rhombohedral Th₃Pd₄ intermetallic in R-3
functional: r2SCAN+rVV10
heat of formation: -0.8 eV atom⁻¹

hexagonal GaNiMn in P6₃/mmc, (0001) slab
functional: RPBE
remark: on (0001), next to Mn and Ni
activation barrier E_a for dissociating gaseous N₂ on the surface, calculated with the RPBE functional: 2.54 eV
transition-state energy E_TS for dissociative adsorption of N₂ with the RPBE functional: 2.54 eV

tetragonal Ra₂Nb₅O₉ (radium niobium oxide) in P4/mmm, (001) slab
functional: r2SCAN
surface energy γ: 1.0 J m-2

Nb6PtCu in Pm-3
functional: r2SCAN
elongation of the equilibrium morphology: 1
equilibrium crystal shape (ECS) flatness: 1
area fraction of the dominant facet family in the Wulff shape: 40 %
⟨γ⟩_Wulff: 2.437 J m-2
formation energy of a 5 nm nanoparticle: 0.105 eV atom⁻¹
degree of sphericity of the equilibrium crystal habit: 0.98

tetragonal Ce₂MgNi₂ intermetallic in P4/mbm
functional: r2SCAN
remark: the magnetic order is undecided
net spin moment: 0.2 Bohr magnetons per atom

monoclinic Ba₃O₂Br in P2₁/m, (110) slab
functional: r2SCAN
surface energy γ: 0.3 J m-2

tetragonal SrIr₂Si₂ (strontium iridium silicide) in I4/mmm
functional: r2SCAN
heat of formation: -1.0 eV atom⁻¹

zircon-type ScAsO₄
functional: r2SCAN+rVV10
G: 79 GPa
tensile modulus: 204 GPa

orthorhombic Ti₄GeN₂ in Cmcm, (131) slab
functional: r2SCAN
surface energy γ: 1.9 J m-2

orthorhombic Ti₂VO₄ (titanium vanadium oxide) in Imma
functional: r2SCAN+U
B_0: 140 GPa

hexagonal RbNaHg₄ intermetallic in P6/mmm
functional: r2SCAN+rVV10
G: 11 GPa
tensile modulus: 27 GPa

half-Heusler NiLuSb in F-43m
functional: r2SCAN
density: 9.79 g/cm^3
energy relative to the most stable decomposition products: -149 meV per atom
cohesive energy: 4.80 eV atom⁻¹